Relaxed structures from a DFT study of Cd on Si's site at the Lomer edge dislocation in Si (Fd-3m)

They can include metastable forms and reference structures, such as a clean host or a free molecule. Learned potentials proposed many of the starting structures, and made any amorphous part.

The defect in the dipole's cell (CdSi559, net moment 0.3 μB), relaxed in r2SCAN:
560
Lattice="19.118 -19.3038 -1.9265 19.1181 19.3038 1.9234 0 0 15.3992" pbc="T T T"
Si 19.208 -17.247 0
Si 21.221 -15.866 -0.001
Si 17.408 -15.826 0.007
Si 15.896 -11.682 -0.002
Si 19.633 -11.737 -0.001
Si 23.469 -11.736 -0.002
Si 12.127 -11.56 -0.001
Si 25.446 -10.374 -0.001
Si 10.196 -10.294 0
Si 14.053 -10.295 0
Si 17.785 -10.319 -0.002
Si 21.554 -10.343 -0.002
Si 8.272 -6.474 0.001
Si 12.112 -6.474 0
Si 15.822 -6.31 -0.001
Si 19.528 -6.192 -0.002
Si 23.4 -6.161 -0.004
Si 27.338 -6.064 0.011
Si 31.291 -6.066 0.013
Si 10.193 -5.239 0.001
Si 6.49 -5.024 0.001
Si 13.896 -5.023 0
Si 17.575 -4.813 -0.002
Si 21.392 -4.802 -0.004
Si 25.286 -4.729 -0.015
Si 29.315 -4.699 0.033
Si 33.343 -4.731 -0.014
Si 9.002 -1.245 0
Si 11.382 -1.246 0.001
Si 5.417 -0.764 0.001
Si 14.966 -0.763 0
Si 1.553 -0.706 0.001
Si 18.833 -0.705 0
Si 22.704 -0.658 -0.003
Si 35.925 -0.659 -0.004
Si 26.582 -0.503 -0.009
Si 32.051 -0.503 -0.007
Si 18.85 -18.593 1.923
Si 17.591 -14.477 1.93
Si 21.398 -14.496 1.924
Si 19.539 -13.1 1.927
Si 23.397 -13.136 1.924
Si 15.828 -12.994 1.924
Si 10.193 -9.014 1.925
Si 14.049 -9.011 1.924
Si 17.783 -8.983 1.923
Si 21.553 -8.951 1.922
Si 25.44 -8.949 1.931
Si 29.314 -8.929 1.923
Si 8.262 -7.749 1.926
Si 12.127 -7.748 1.925
Si 15.894 -7.622 1.924
Si 19.627 -7.56 1.923
Si 23.47 -7.566 1.921
Si 27.359 -7.505 1.929
Si 10.191 -3.994 1.925
Si 6.583 -3.723 1.926
Si 13.8 -3.722 1.925
Si 17.382 -3.457 1.923
Si 21.212 -3.431 1.921
Si 25.161 -3.339 1.915
Si 33.469 -3.342 1.916
Si 29.317 -3.116 1.874
Si 8.504 -2.478 1.925
Si 11.88 -2.478 1.926
Si 4.988 -2.098 1.925
Si 15.397 -2.095 1.924
Si 19.195 -2.049 1.923
Si 23.055 -2.015 1.919
Si 35.575 -2.016 1.918
Si 27.047 -1.883 1.892
Si 31.585 -1.884 1.893
Si 7.941 1.896 1.925
Si 12.444 1.895 1.926
Si 3.944 2.023 1.926
Si 16.443 2.022 1.926
Si 20.301 2.055 1.925
Si 24.08 2.118 1.937
Si 34.552 2.12 1.936
Si 27.63 2.471 1.912
Si 31.004 2.472 1.913
Si 10.192 3.111 1.925
Si 6.047 3.344 1.925
Si 14.34 3.342 1.926
Si 18.288 3.436 1.926
Si 22.106 3.475 1.934
Si 25.707 3.718 1.923
Si 32.928 3.719 1.922
Si 29.317 3.99 1.922
Si 8.258 7.482 1.925
Si 12.132 7.481 1.926
Si 16.039 7.566 1.926
Si 19.875 7.564 1.926
Si 23.612 7.62 1.924
Si 27.38 7.744 1.923
Si 10.195 8.923 1.925
Si 14.061 8.928 1.926
Si 17.954 8.958 1.926
Si 21.724 8.983 1.925
Si 25.457 9.008 1.925
Si 23.681 12.992 1.924
Si 16.111 13.14 1.924
Si 19.979 13.108 1.925
Si 18.118 14.499 1.922
Si 21.931 14.488 1.924
Si 19.201 -17.251 3.848
Si 21.215 -15.869 3.847
Si 17.393 -15.841 3.848
Si 15.896 -11.681 3.848
Si 19.636 -11.732 3.848
Si 12.127 -11.559 3.849
Si 14.052 -10.294 3.849
Si 17.785 -10.319 3.848
Si 21.556 -10.34 3.848
Si 12.113 -6.473 3.85
Si 15.824 -6.309 3.849
Si 19.531 -6.191 3.847
Si 23.399 -6.163 3.846
Si 27.352 -6.033 3.839
Si 31.277 -6.035 3.84
Si 13.897 -5.023 3.85
Si 17.579 -4.813 3.848
Si 21.397 -4.802 3.846
Si 25.29 -4.734 3.843
Si 33.339 -4.736 3.844
Si 29.315 -4.566 3.831
Si 9.001 -1.245 3.85
Si 14.971 -0.764 3.849
Si 1.542 -0.709 3.85
Si 18.844 -0.708 3.848
Si 22.722 -0.666 3.846
Si 35.906 -0.667 3.846
Si 31.964 -0.55 3.837
Si 26.669 -0.55 3.836
Si 7.545 0.545 3.85
Si 12.838 0.545 3.85
Si 3.605 0.668 3.85
Si 16.782 0.668 3.85
Si 20.66 0.71 3.848
Si 24.533 0.768 3.846
Si 34.101 0.769 3.845
Si 28.126 1.243 3.842
Si 30.509 1.243 3.842
Si 25.611 5.019 3.847
Si 33.019 5.02 3.846
Si 29.315 5.234 3.847
Si 23.684 6.307 3.85
Si 27.396 6.47 3.849
Si 31.236 6.47 3.848
Si 17.955 10.349 3.85
Si 21.724 10.319 3.85
Si 25.455 10.292 3.849
Si 16.039 11.735 3.848
Si 19.881 11.74 3.85
Si 23.613 11.68 3.849
Si 22.12 15.844 3.849
Si 18.296 15.87 3.848
Si 20.312 17.253 3.848
Si 23.467 -11.738 3.852
Si 25.444 -10.377 3.854
Si 10.196 -10.293 3.85
Si 8.271 -6.474 3.85
Si 10.193 -5.239 3.85
Si 6.489 -5.024 3.85
Si 11.382 -1.245 3.851
Si 5.412 -0.766 3.85
Si 10.193 4.572 3.851
Si 6.171 4.741 3.85
Si 14.216 4.739 3.851
Si 18.109 4.806 3.851
Si 21.918 4.823 3.856
Si 8.232 6.036 3.851
Si 12.155 6.035 3.851
Si 16.109 6.165 3.852
Si 19.97 6.2 3.854
Si 14.069 10.352 3.859
Si 12.15 11.797 3.857
Si 18.85 -18.593 5.774
Si 17.59 -14.478 5.766
Si 21.395 -14.5 5.772
Si 19.538 -13.101 5.769
Si 23.392 -13.143 5.772
Si 15.828 -12.995 5.773
Si 10.193 -9.014 5.775
Si 14.05 -9.011 5.774
Si 17.785 -8.982 5.773
Si 21.555 -8.95 5.773
Si 25.451 -8.932 5.772
Si 29.313 -8.922 5.773
Si 8.262 -7.748 5.775
Si 12.127 -7.748 5.775
Si 15.895 -7.622 5.774
Si 19.629 -7.559 5.772
Si 23.472 -7.564 5.773
Si 27.377 -7.476 5.772
Si 10.192 -3.994 5.775
Si 6.582 -3.723 5.775
Si 13.801 -3.722 5.774
Si 17.385 -3.457 5.773
Si 21.216 -3.433 5.772
Si 25.167 -3.341 5.772
Si 33.463 -3.343 5.773
Si 29.316 -3.109 5.773
Si 8.504 -2.479 5.774
Si 11.88 -2.478 5.775
Si 4.986 -2.098 5.775
Si 15.399 -2.096 5.774
Si 19.199 -2.05 5.774
Si 23.06 -2.017 5.773
Si 35.569 -2.019 5.772
Si 27.061 -1.89 5.772
Si 31.571 -1.89 5.773
Si 7.939 1.894 5.774
Si 12.446 1.894 5.775
Si 3.94 2.021 5.775
Si 16.447 2.02 5.774
Si 20.308 2.051 5.773
Si 24.107 2.095 5.773
Si 34.524 2.097 5.772
Si 27.628 2.471 5.772
Si 31.005 2.471 5.772
Si 10.192 3.11 5.774
Si 6.044 3.342 5.774
Si 14.342 3.341 5.775
Si 18.293 3.433 5.774
Si 22.121 3.459 5.775
Si 25.709 3.719 5.773
Si 32.925 3.72 5.772
Si 29.317 3.988 5.772
Si 8.258 7.483 5.776
Si 12.131 7.482 5.776
Si 16.04 7.564 5.779
Si 19.873 7.568 5.775
Si 23.613 7.62 5.774
Si 27.38 7.745 5.773
Si 10.195 8.927 5.775
Si 14.063 8.925 5.781
Si 17.952 8.96 5.775
Si 21.724 8.983 5.775
Si 25.458 9.008 5.774
Si 23.68 12.993 5.774
Si 16.11 13.138 5.773
Si 19.976 13.109 5.774
Si 18.112 14.499 5.773
Si 21.928 14.488 5.774
Si 19.207 -17.248 7.698
Si 21.219 -15.868 7.698
Si 17.408 -15.827 7.689
Si 15.896 -11.682 7.697
Si 19.632 -11.737 7.696
Si 23.466 -11.739 7.692
Si 12.127 -11.56 7.698
Si 25.443 -10.377 7.69
Si 10.196 -10.295 7.699
Si 14.052 -10.295 7.698
Si 17.784 -10.32 7.697
Si 21.553 -10.343 7.696
Si 8.271 -6.474 7.7
Si 12.112 -6.474 7.699
Si 15.824 -6.309 7.698
Si 19.531 -6.191 7.697
Si 23.399 -6.163 7.699
Si 27.352 -6.033 7.705
Si 31.277 -6.035 7.706
Si 10.193 -5.239 7.7
Si 6.489 -5.024 7.7
Si 13.897 -5.023 7.699
Si 17.579 -4.813 7.698
Si 21.397 -4.802 7.699
Si 25.29 -4.734 7.701
Si 33.339 -4.736 7.702
Si 29.315 -4.566 7.714
Si 9.001 -1.245 7.699
Si 11.382 -1.245 7.7
Si 5.412 -0.766 7.7
Si 14.971 -0.764 7.698
Si 1.542 -0.709 7.7
Si 18.844 -0.708 7.698
Si 22.722 -0.666 7.699
Si 35.906 -0.667 7.698
Si 31.963 -0.55 7.709
Si 26.669 -0.55 7.708
Si 7.545 0.545 7.699
Si 12.838 0.545 7.699
Si 3.605 0.668 7.7
Si 16.782 0.668 7.699
Si 20.66 0.711 7.699
Si 24.533 0.768 7.701
Si 34.101 0.769 7.699
Si 28.125 1.243 7.702
Si 30.509 1.243 7.702
Si 10.193 4.571 7.699
Si 6.171 4.74 7.699
Si 14.216 4.738 7.699
Si 18.112 4.802 7.699
Si 21.919 4.823 7.693
Si 25.611 5.018 7.699
Si 33.018 5.02 7.697
Si 29.315 5.233 7.697
Si 8.232 6.034 7.699
Si 12.155 6.033 7.699
Si 16.114 6.159 7.699
Si 19.971 6.199 7.696
Si 23.684 6.307 7.699
Si 27.396 6.47 7.697
Si 31.236 6.47 7.696
Si 17.953 10.35 7.7
Si 21.722 10.319 7.699
Si 25.455 10.292 7.699
Si 14.058 10.37 7.7
Si 16.037 11.737 7.7
Si 19.878 11.742 7.699
Si 23.612 11.68 7.699
Si 12.132 11.827 7.7
Si 22.118 15.844 7.699
Si 18.292 15.868 7.699
Si 20.308 17.251 7.698
Si 18.862 -18.591 9.623
Si 17.59 -14.48 9.621
Si 21.399 -14.496 9.622
Si 19.538 -13.102 9.622
Si 23.397 -13.136 9.621
Si 15.829 -12.995 9.623
Si 10.193 -9.015 9.624
Si 14.049 -9.012 9.623
Si 17.783 -8.984 9.622
Si 21.552 -8.953 9.621
Si 25.439 -8.95 9.613
Si 29.313 -8.93 9.622
Si 8.262 -7.749 9.625
Si 12.126 -7.749 9.624
Si 15.894 -7.623 9.623
Si 19.627 -7.56 9.622
Si 23.469 -7.567 9.623
Si 27.358 -7.507 9.615
Si 10.191 -3.994 9.625
Si 6.583 -3.723 9.625
Si 13.8 -3.722 9.624
Si 17.382 -3.457 9.622
Si 21.212 -3.431 9.624
Si 25.161 -3.339 9.629
Si 33.47 -3.342 9.63
Si 8.504 -2.479 9.624
Si 11.88 -2.478 9.625
Si 4.988 -2.098 9.625
Si 15.397 -2.096 9.624
Si 19.195 -2.049 9.625
Si 23.055 -2.015 9.627
Si 35.575 -2.016 9.626
Si 7.941 1.895 9.624
Si 12.444 1.895 9.624
Si 3.943 2.022 9.624
Si 16.443 2.021 9.623
Si 20.301 2.054 9.623
Si 24.08 2.118 9.609
Si 34.551 2.12 9.608
Si 27.63 2.471 9.632
Si 31.004 2.472 9.632
Si 10.192 3.11 9.624
Si 6.046 3.343 9.623
Si 14.34 3.341 9.624
Si 18.289 3.434 9.625
Si 22.106 3.474 9.616
Si 25.707 3.717 9.624
Si 32.927 3.718 9.622
Si 29.317 3.99 9.623
Si 8.258 7.482 9.622
Si 12.131 7.482 9.622
Si 16.041 7.563 9.62
Si 19.876 7.564 9.623
Si 23.612 7.62 9.623
Si 27.38 7.744 9.622
Si 10.194 8.926 9.623
Si 14.064 8.925 9.618
Si 17.954 8.957 9.624
Si 21.724 8.982 9.623
Si 25.458 9.007 9.623
Si 23.68 12.993 9.624
Si 16.11 13.138 9.626
Si 19.976 13.109 9.624
Si 18.112 14.499 9.625
Si 21.928 14.488 9.624
Si 29.317 -3.117 9.671
Si 27.047 -1.883 9.653
Si 31.585 -1.884 9.653
Si 19.208 -17.246 11.548
Si 21.221 -15.865 11.547
Si 17.403 -15.832 11.548
Si 15.897 -11.682 11.548
Si 19.633 -11.737 11.547
Si 23.469 -11.736 11.547
Si 12.128 -11.56 11.548
Si 25.446 -10.374 11.546
Si 10.196 -10.295 11.549
Si 14.053 -10.295 11.548
Si 17.785 -10.319 11.548
Si 21.554 -10.343 11.547
Si 8.272 -6.475 11.549
Si 12.112 -6.475 11.549
Si 15.822 -6.31 11.548
Si 19.528 -6.192 11.546
Si 23.399 -6.161 11.547
Si 27.338 -6.065 11.532
Si 31.291 -6.065 11.534
Si 10.193 -5.24 11.55
Si 6.49 -5.024 11.55
Si 13.896 -5.023 11.549
Si 17.575 -4.813 11.548
Si 21.392 -4.803 11.549
Si 29.314 -4.699 11.513
Si 9.002 -1.245 11.549
Si 11.382 -1.246 11.55
Si 5.417 -0.765 11.549
Si 14.966 -0.763 11.548
Si 1.553 -0.706 11.549
Si 18.833 -0.705 11.547
Si 22.704 -0.659 11.548
Si 35.924 -0.66 11.548
Si 7.548 0.546 11.549
Si 12.836 0.546 11.549
Si 3.611 0.67 11.549
Si 16.775 0.67 11.549
Si 20.648 0.712 11.548
Si 24.494 0.802 11.528
Si 34.139 0.803 11.526
Si 10.193 4.572 11.548
Si 6.172 4.741 11.548
Si 14.216 4.739 11.549
Si 18.108 4.806 11.549
Si 21.919 4.821 11.547
Si 25.609 5.018 11.549
Si 33.02 5.02 11.547
Si 29.315 5.236 11.547
Si 8.232 6.035 11.548
Si 12.155 6.035 11.548
Si 16.109 6.165 11.548
Si 19.971 6.199 11.549
Si 23.683 6.307 11.549
Si 27.394 6.47 11.547
Si 31.238 6.47 11.546
Si 17.956 10.348 11.549
Si 21.724 10.318 11.548
Si 25.455 10.291 11.548
Si 14.069 10.352 11.54
Si 19.881 11.74 11.549
Si 23.613 11.679 11.548
Si 12.15 11.797 11.543
Si 22.12 15.844 11.549
Si 20.312 17.252 11.549
Si 25.286 -4.73 11.558
Si 33.343 -4.732 11.56
Si 26.582 -0.502 11.553
Si 32.051 -0.503 11.553
Si 28.121 1.225 11.551
Si 30.514 1.225 11.551
Si 16.039 11.734 11.55
Si 18.296 15.87 11.55
Si 18.862 -18.59 13.473
Si 17.59 -14.479 13.474
Si 21.399 -14.496 13.473
Si 19.538 -13.102 13.473
Si 23.396 -13.137 13.472
Si 15.829 -12.995 13.473
Si 10.193 -9.015 13.474
Si 14.05 -9.012 13.473
Si 17.784 -8.983 13.472
Si 21.554 -8.952 13.472
Si 25.446 -8.941 13.472
Si 29.313 -8.933 13.472
Si 8.262 -7.749 13.475
Si 12.127 -7.749 13.474
Si 15.895 -7.622 13.473
Si 19.628 -7.559 13.472
Si 23.471 -7.566 13.472
Si 27.369 -7.497 13.472
Si 10.192 -3.995 13.475
Si 6.588 -3.724 13.475
Si 13.795 -3.724 13.474
Si 17.367 -3.458 13.472
Si 21.177 -3.43 13.472
Si 25.102 -3.308 13.471
Si 33.528 -3.31 13.473
Cd 29.318 -2.877 13.472
Si 8.507 -2.479 13.474
Si 11.877 -2.478 13.475
Si 4.997 -2.097 13.475
Si 15.388 -2.095 13.474
Si 19.174 -2.049 13.473
Si 23.012 -2.021 13.472
Si 35.617 -2.023 13.472
Si 26.914 -1.813 13.472
Si 31.719 -1.814 13.473
Si 7.941 1.896 13.474
Si 12.444 1.896 13.474
Si 3.945 2.023 13.474
Si 16.443 2.022 13.474
Si 20.3 2.056 13.473
Si 24.087 2.111 13.473
Si 34.544 2.114 13.471
Si 27.633 2.471 13.472
Si 31.001 2.472 13.472
Si 10.192 3.112 13.474
Si 6.047 3.344 13.474
Si 14.339 3.342 13.474
Si 18.287 3.436 13.474
Si 22.11 3.469 13.475
Si 25.709 3.716 13.473
Si 32.925 3.717 13.471
Si 29.317 3.992 13.472
Si 8.258 7.481 13.473
Si 12.131 7.481 13.473
Si 16.038 7.566 13.474
Si 19.875 7.564 13.474
Si 23.611 7.62 13.473
Si 27.38 7.744 13.472
Si 10.194 8.923 13.474
Si 14.061 8.928 13.473
Si 17.954 8.958 13.475
Si 21.723 8.983 13.474
Si 25.457 9.008 13.473
Si 23.681 12.992 13.473
Si 16.111 13.14 13.475
Si 19.979 13.108 13.473
Si 18.117 14.499 13.476
Si 21.931 14.488 13.474
Si 7.548 0.546 15.4
Si 12.836 0.546 15.4
Si 3.612 0.67 15.4
Si 16.776 0.67 15.4
Si 20.648 0.713 15.399
Si 24.494 0.803 15.419
Si 34.14 0.804 15.417
Si 28.121 1.226 15.392
Si 30.514 1.225 15.393
Si 10.194 4.572 15.399
Si 6.172 4.741 15.399
Si 14.216 4.739 15.4
Si 18.108 4.806 15.4
Si 21.919 4.821 15.4
Si 25.609 5.018 15.397
Si 33.02 5.02 15.395
Si 29.315 5.236 15.397
Si 8.232 6.035 15.399
Si 12.155 6.034 15.399
Si 16.11 6.165 15.4
Si 19.971 6.199 15.4
Si 23.683 6.307 15.399
Si 27.395 6.47 15.398
Si 31.238 6.47 15.397
Si 17.955 10.348 15.399
Si 21.723 10.319 15.399
Si 25.455 10.291 15.398
Si 14.063 10.361 15.399
Si 16.038 11.735 15.399
Si 19.879 11.741 15.399
Si 23.613 11.68 15.399
Si 12.139 11.806 15.399
Si 22.135 15.843 15.399
Si 18.33 15.871 15.399
Si 20.333 17.253 15.398
